| crystal | symmetry | method | calculated density [g cm⁻³] | energy relative to the most stable decomposition products [meV atom⁻¹] | cohesive energy E_c [eV atom⁻¹] |
|---|---|---|---|---|---|
| Ga2SiF6 | Fm-3m, cubic | r2SCAN+rVV10 | 3.67 | 132 | 4.43 |